First-principles data

PBEsol ΔSCF on r2SCAN+rVV10 geometries predicts that a surface Ru atom (bonded to O and 9 Ru, and to Br of the adsorbate; 1.2 Å below the adsorbate-free surface's top heavy atom; one of 3 alike) beside intact adsorbed HfBr4 on Ru(0001) surface with a 1/4 ML p(2×2) oxygen adlayer in hcp hollow sites (coverage = 0.99/nm2) (remark: its lab check passed, but had no case like this; partly dissociated, with a bond stretched by over 18%; a bond of the surface opens) has a Ru 3d5/2 binding energy (referenced to the Fermi level, calibrated to one measured line) of 280.08 eV and a Ru 3d5/2 core-level shift with respect to the substrate line of 0.08 eV.